When La substituting for K in rhombohedral KNbO3 [R3m] (1 in 7) is calculated with DFT-HSE06 (remark: doubtful: it includes the strain energy of another functional's geometry), the substitution energy E_sub is -2.99 eV.
We ran DFT-r2SCAN on Mg substituting for Al (next to 4 Sb) in GaAl2PSb2 [P3m1] (1 in 18) and found that its substitution energy E_sub is 0.48 eV.